compound	theory	remark	result
ZrO2(110) (Pca21) grown on NiAl(110) (Pm-3m)	r²SCAN+rVV10	this method missed its lab check	static permittivity of the film's bulk crystal along the normal 24.4; electronic permittivity of the film's bulk crystal along the normal 5.11
GeTe(100) (Fm-3m) grown on OsSb2(101) (Pnnm)	r²SCAN+rVV10	-	work of separation 1.28 J/m²; shortest distance across 2.41 Å; interface dipole -0.49 eV